First-principles data

formula  space group  case  method  remark  hole effective mass (harmonic mean over directions) [m0]
InGa2AlO6  R3  -1% biaxial strain in the (0001) plane  GGA-PBE  doubtful  1.504